Simulation summary

MnAu2Sn (Fm-3m) | HSE12s | density of states within about 0.2 eV of the Fermi energy: 0.215 states/eV per atom | spin polarization around the Fermi energy: -23.61 % | largest atomic spin magnetic moment: 4.497 Bohr magnetons